Simulation summary

HSE predicts that a Ga atom (bonded to 3 O at 1.75 to 1.83 Å and 1 F at 1.92 Å; bonded to the added F; 1.1 Å into the amorphous InGa3Zn2O8 from the interface) at an O vacancy with added F (charge +1; 0.8 Å into the amorphous InGa3Zn2O8 from the interface) in a stack of amorphous HfO2 on an amorphous InGa3Zn2O8 substrate (remark: one small model of the interface; includes a wider rearrangement of the stack) has an IAO atomic charge of gallium in the electronic ground state of 1.10 e.
DD-PBE0 predicts that an O vacancy holding one H in amorphous Ga-Zn oxide (Ga:Zn = 1:5) (mean over sites, Fermi level at the conduction band minimum, against ½O2 and ½H2) (remark: a learned potential made the glass; not checked against measurements) has a defect formation energy, q = +1 of 3.67 eV.
rev-vdW-DF2 gives one Ni atom on defect-free freestanding single-layer 1H-TaS2 (relaxed adsorption geometry) (remark: the same calculation in r2SCAN+rVV10 missed its lab check) a distance from the sheet's mid-plane of 1.76 angstrom.
r²SCAN gives a Ga atom (with a share of the trapped electrons; neighbours O at 1.86, 1.87 and 1.89 Å; nearest metal Zn at 2.50 Å; 1.62 Å from the defect) at an O vacancy (charge 0; the missing O was bonded to 2 In, 1 Ga and 1 Zn; nearest metals Zn at 1.5 Å, Ga at 1.6 Å, In at 2.3 Å, In at 2.6 Å and Zn at 3.8 Å) in a-InGaZnO4 at a low density of 5.53 g/cm³ (remark: such values missed their lab check; a learned potential made the glass; the sign means little, as η is near 1) a ⁷¹Ga quadrupole coupling constant (C_Q) of 3.6 MHz and an asymmetry ηQ of the quadrupole coupling tensor of 0.95.
HSE06 on r²SCAN geometries predicts that an O atom (neighbours In at 2.00 Å (which has 4 O), In at 2.03 Å (5 O), In at 2.19 Å (5 O); 3.04 Å from the defect) at an O vacancy (charge +2; the missing O was bonded to 1 In and 2 Zn; nearest metals In at 2.4 Å, Zn at 2.4 Å, Zn at 2.7 Å, In at 3.6 Å and In at 3.7 Å) in amorphous In-Zn oxide (In:Zn = 5:1) (remark: such values missed their lab check; a learned potential made the glass) has a nuclear quadrupole coupling constant C_Q of ¹⁷O of 6.11 MHz and an asymmetry ηQ of the quadrupole coupling tensor of 0.54.
transition-state theory on rev-vdW-DF2//r²SCAN+rVV10 predicts that (diisopropylamino)silane adsorbed on clean (0001) facet of Ru (1.01 nm² surface unit cell) (remark: this method missed its lab check on desorption; a lower, reacted state exists) has an Arrhenius activation energy of molecular desorption at 250 °C of 0.82 eV, a log10(k_des/s⁻¹) for molecular desorption at 150 °C of 8.2, a log10(k_des/s⁻¹) for molecular desorption at 250 °C of 10.1, a log10(k_des/s⁻¹) for molecular desorption at 350 °C of 11.4 and a log10(k_des/s⁻¹) for molecular desorption at 450 °C of 12.2.
r²SCAN+rVV10 gives one Cl2 molecule in densified amorphous SiO2 (at one cell's lowest site, centred 2.48 Å from the nearest atom of the undisturbed glass, closest contact Cl to O 2.78 Å, at rest) (remark: the glass is a bond-switching model; for the intact gas, which may also react with the glass) a harmonic vibrational frequency of the guest's highest mode with the glass atoms frozen of 540 cm^-1, a 2nd highest harmonic frequency from the guest-only partial Hessian of 210 cm^-1, a rigid-host harmonic frequency ω of guest mode 3 (in descending order of frequency) of 170 cm^-1, a rigid-host harmonic frequency ω of guest mode 4 (in descending order of frequency) of 140 cm^-1, a rigid-host harmonic frequency ω of guest mode 5 (in descending order of frequency) of 110 cm^-1 and a rigid-host harmonic frequency ω of guest mode 6 (in descending order of frequency) of 90 cm^-1.
scalar-relativistic Hartree-Fock gives an isolated neutral V–Br atom pair (pair energy minus the sum of the isolated-atom energies, lowest state found) (remark: not checked against measurements) an E_int at R = 2 Å of -0.979 eV.
HSE predicts that migration of the Ge interstitial in beta-Si3N4 (path: the lowest for long-range travel along one line, charge 0) (remark: not checked against measurements) has an Em of 0.07 eV, a pressure derivative of the migration barrier, dE_m/dP of -0.3 Å3, a dE_m/dε for in-plane biaxial strain, (001) plane (ε > 0 in tension) of -8 meV/% and a change in migration barrier per unit tensile strain, uniaxial stress along [100] of -2 meV/%.
HSE06 ΔSCF on r²SCAN geometries gives an O atom (neighbours In at 2.07 Å (which has 5 O), In at 2.07 Å (5 O), In at 2.12 Å (5 O); 2.74 Å from the defect) at an O vacancy (charge +2; the missing O was bonded to 1 In, 1 Ga and 1 Zn; nearest metals Zn at 2.4 Å, Ga at 2.7 Å, In at 2.8 Å, Zn at 3.2 Å and Zn at 3.3 Å) in amorphous In-Ga-Zn oxide (In:Ga:Zn = 5:1:6) (remark: not checked against measurements; a learned potential made the glass; without the cell's charged background, about 0.2 eV higher per unit of positive charge) a ΔEB(O 1s) with respect to the pristine-film O average of -0.04 eV.
r²SCAN+rVV10 predicts that a free-standing (100)-cut slab of Pbca TiO2 (brookite) containing 6 layers of metal atoms (Miller indices referred to a 9.2 × 5.4 × 5.1 Å cell, 1 HCl adsorbed per 28 Å² surface cell on each side) (remark: not checked against measurements) has an average bond length of surface Cl bonded to 1 cation of 2.32 angstrom, an average Bader charge of surface Cl bonded to 1 cation of -0.60 e, a mean d(M–O_2c) at the surface of 1.81 angstrom, a mean Bader charge of 2-coordinate oxygen at the surface of -1.02 e, a mean d(M–O_3c) at the surface of 1.95 angstrom and a mean Bader charge of 3-coordinate oxygen at the surface of -1.16 e.
ωB97X-D3(BJ) gives gaseous ZrCl(NH2) (name: amidochlorozirconium) (remark: a ground state's spin is unsure) a Hirshfeld charge q(Zr) of 0.44 e, a Hirshfeld charge q(Cl) of -0.27 e, a net Hirshfeld charge on the amido (NH2) group of -0.17 e, a Hirshfeld spin population ρ_spin(Zr) of 1.93, a Hirshfeld spin population ρ_spin(Cl) of 0.04 and a Hirshfeld Nα − Nβ for the amido ligand of 0.03.
r²SCAN-D4//ωB97X-D3(BJ) gives electron-attachment-induced OH loss from gas-phase Re(OH)4 giving Re(OH)3⁻ (remark: not checked against measurements) a 0 K thermochemical threshold energy of 2.99 eV.
PBE0-D3(BJ)//ωB97X-D3(BJ) predicts that the gas-phase dissociative ionization e⁻ + Sn(NMe2)3 → Sn(NMe2)2 + NMe2⁺ + 2 e⁻ (remark: not checked against measurements; a ground state's spin is unsure; the ion is taken intact, though it has a lower isomer) has a 0 K thermochemical threshold energy of 9.49 eV.
r²SCAN+rVV10 gives H2S/4H-SiC(11-20) (bare) (non-dissociative adsorption, θ = 0.93 nm⁻²) (remark: at best metastable, as a reacted form is lower in r2SCAN+rVV10) a Bader charge on the adsorbate (net, positive for electron loss) of 0.00 e and a VL shift upon adsorption of -0.84 eV.
ωB97M(2)//PBE0-D3(BJ) predicts that the gas-phase reaction Sc(nPr)3 → ScH(nPr)2 + propene (remark: not checked against measurements) has a heat of reaction at 298 K (ΔH, negative if exothermic) of 108.5 kJ mol⁻¹.
PBE0-D3(BJ)/SMD//B3LYP-D4 predicts that the breaking of the Si-Ge bond in a cluster model of SiGe, Si(GeH3)2F-GeH3, on reaction with F⁻ in the aqueous phase (extra explicit waters: 3, etchant: 1 M, mechanism: associative, path: alternative to the lowest found) (remark: this method missed its lab check; rough, as a constrained structure stands in for a saddle; ωB97M-V's barriers for Ge and SiGe are far above those from measured etch rates) has an effective activation Gibbs energy at 25 °C (maximum rise above the lowest preceding minimum, reactants included) of 66.4 kJ mol⁻¹.
r²SCAN+rVV10 predicts that vacancy-compensated Mg-doped Pca2₁ Hf0.5Zr0.5O2, Mg on 3.12% of cation sites and vacancies on 1.56% of O sites (biaxially strained (+1%) (111) film, single Zr16Hf15MgO63 SQS, coherent polarization reversal, O-crossing path through Pbcm (cation planes traversed)) (remark: not checked against measurements) has a ΔEsw (switching barrier) of 150.8 meV per formula unit, a reaction energy of polarization switching, E_final − E_initial, without dopant rearrangement of -0.1 meV per formula unit, a Ps = ΔP/2 along the c axis of 67.7 μC cm⁻² and a spontaneous polarization in the film thickness direction of 39.0 μC cm⁻².
ωB97X-D3(BJ) predicts that the reaction SiH3N(CH3)2(g) + SiH4(g) → Si2H6(g) + HN(CH3)2(g) has a reaction entropy ΔSr (298 K, 1 bar) of 13.1 J/(mol K) and a ΔZPE of reaction of 7.6 kJ mol⁻¹.
B3LYP-D4/C-PCM gives the third intermediate in the aqueous cleavage of the Si-N bond of Si(OSiH3)(NH2)2-NHSiH3 (a cluster model of silicon oxynitride) by water (3 further explicit waters, in pure water, associative path; at this point: adduct) a d(Si–N) for the bond to the leaving group of 2.067 angstrom.
r²SCAN-D4//ωB97X-D3(BJ) gives the gas-phase oxidative addition RhCp(CO) + CH3OH → RhH(CH3O)Cp(CO) (remark: the same calculation in ωB97M-V missed its lab check on activation energies) an activation enthalpy at 298 K relative to the separated reactants on the singlet surface of -28.3 kJ mol⁻¹.
ωB97M-V//ωB97X-D3(BJ) gives gaseous Zr(OiPr)4 (name: tetraisopropoxozirconium) an O 2p AO contribution to the ionized MO (vertical ionization) of 74 %, a H 1s AO contribution to the ionized MO (vertical ionization) of 13 %, a C 2p AO contribution to the ionized MO (vertical ionization) of 11 % and an rms radius of the orbital vacated by ionization without geometry relaxation of 2.4 angstrom.
CCSD(T)//PBE0-D3(BJ) gives the gas-phase reaction Mg(OEt)2 + NH3 → Mg(NH2)(OEt) + EtOH (remark: not checked against measurements; the saddle lies below the separated products; the reactants first form a complex; the barrier from the reactants' complex may be much higher) a one-step activation enthalpy at 298 K relative to the separated reactants of -34.1 kJ mol⁻¹.
r²SCAN predicts that B on Mg's site next to a vacancy of O in MgO (space group Fm-3m) (charge +3, Cs symmetry, local vibrational mode: the 2nd highest of 4) has a mode kinetic energy fraction on the defect B of 0.73, a KE(O)/KE(mode) for O at 1.41 Å from defect B (higher ratio of 2 such atoms) of 0.12, a mode kinetic energy fraction on O at 1.41 Å from the defect B atom (lower value of 2 such neighbors) of 0.11 and an angular deviation from ⟨110⟩ of the motion of the boron atom in the defect of 1 degrees.